First-principles data

Compound; System; Theory; Remark; Electronic contribution to the reaction energy [eV]; Reaction Gibbs energy at 200 °C with all gaseous species at partial pressures of 1 bar [eV]; Reaction Gibbs energy at 300 °C with all gaseous species at partial pressures of 1 bar [eV]; Reaction Gibbs energy at 400 °C with all gaseous species at partial pressures of 1 bar [eV]
reaction Mo((CH3)3CN)2(N(CH3)2)2(g) + 6 N2H4(g) → Mo(s) + 12 HCN(g) + 21 H2(g) + 2 N2(g); -; rev-vdW-DF2; this method missed its lab check, putting depositions too far uphill; 20.00; -3.58; -7.36; -11.20
reaction 1/2 [IrCl3]2(g) + 1/2 B2H6(g) → Ir(s) + BCl3(g) + 3/2 H2(g); -; optB88-vdW//rev-vdW-DF2; this method missed its lab check, putting depositions too far uphill; -3.15; -4.15; -4.32; -4.49
formation of solid rhodium from Rh(CH₂CHCH₂)₃(g) and 15/2 HCHO(g) with evolution of 9/2 C₂H₄(g), 15/2 CO(g) and 6 H₂(g); -; optB88-vdW//rev-vdW-DF2; this method missed its lab check, putting depositions too far uphill; 2.82; -4.67; -5.97; -7.28
reaction Ru(cymene)(chd)(g) + 7 HCOOH(g) → Ru(s) + 14 CO(g) + 9 CH4(g); chd: 1,3-cyclohexadiene, cymene: p-cymene; optB88-vdW//rev-vdW-DF2; this method missed its lab check, putting depositions too far uphill; 7.67; -4.66; -6.94; -9.19